DFT results

Formula & Space group & Case & Functional & Remark & Energy of formation [eV per atom] & measured \\
\hline
CdSrCrBiSe6 & F-43m & - & DFT (PBE) & - & -0.23 & - \\
monoclinic CoRu3Ge2Si2 & Pm, No. 6 & - & MACE-MPA-0 (machine-learned potential) & - & -0.40 & - \\
hexagonal ordered TaAs0.5P0.5 & P-6m2, No. 187 & 62% unlike-species pairs, P-6m2 ordering & DFT (PBEsol) & doubtful: it includes the strain energy of another functional's geometry & -0.77 & - \\
cubic Rb4GeS4 & P-43m, No. 215 & - & SevenNet-0 (machine-learned potential) & - & -0.99 & - \\
trigonal Al6PAs3Sb2 & P3m1, No. 156 & - & revPBE & doubtful: it includes the strain energy of another functional's geometry & -0.14 & - \\
hexagonal Ge3Sb4 & P6_3/m, No. 176 & - & DFT-LDA & - & 0.32 & - \\
cubic CoV2 & Fm-3m, No. 225 & - & DFT (PBEsol) & - & 0.37 & - \\
orthorhombic HfSnO4 & Pnc2, No. 30 & - & DFT (PBE) & - & -2.58 & - \\
tetragonal Ba3CoO4F & I4/mcm, No. 140 & - & PBE+U & - & -2.78 & - \\
Ga2B3N3P2 & Cm & - & DFT (PBEsol) & doubtful: it includes the strain energy of another functional's geometry & -0.52 & - \\
cubic ordered Sc0.25In0.75N & Pm-3m, No. 221 & - & DFT (PBEsol) & - & -0.35 & - \\
orthorhombic TiWO5 & Amm2, No. 38 & - & DFT (PBE) & - & -2.44 & - \\
orthorhombic CaPbHf2O6 & Amm2, No. 38 & - & MACE-MPA-0 (machine-learned potential) & - & -3.10 & - \\
In7P4As2Sb & Cm & - & SevenNet-l3i5 (machine-learned potential) & - & -0.21 & - \\
rhombohedral Ca2Hg3Ge & R-3m, No. 166 & - & DFT (PBEsol) & - & -0.40 & - \\
orthorhombic ordered Zr0.5Hf0.5O2 & Pnc2, No. 30 & - & DFT (PBEsol) & - & -3.56 & - \\
ReSSe & P-6m2 & - & rVV10 & - & -0.18 & - \\
tetragonal Fe5Co4Pt & P4/mmm, No. 123 & - & SevenNet-0 (machine-learned potential) & doubtful: it relaxed to a cell whose proportions differ from the given one's by over 8% & -0.08 & - \\
orthorhombic Ta3WS8 & Imm2, No. 44 & - & DFT-LDA & doubtful: it includes the strain energy of another functional's geometry & -1.23 & - \\
trigonal ordered W0.25Mo0.75N & P-3m1, No. 164 & - & PET-MAD-S 1.6 (machine-learned potential) & - & -0.43 & - \\
HfSiO4 & P4/mmm & - & TPSS & doubtful: it includes the strain energy of another functional's geometry & -2.44 & HfSiO4 (hafnon (zircon structure), I41/amd): formation enthalpy -2050.6 kJ/mol (298 K, drop solution calorimetry) \\
orthorhombic HfZrW2O8 & C222, No. 21 & - & RPBE & doubtful: it includes the strain energy of another functional's geometry & -2.26 & - \\
tetragonal Au2HgSiTe4 & I-42m, No. 121 & - & r2SCAN+D3(BJ) & doubtful: it includes the strain energy of another functional's geometry & -0.06 & - \\
hexagonal cadmium sulfide & - & - & DFT-LDA & - & -0.67 & formation enthalpy -144 kJ/mol (298 K) \\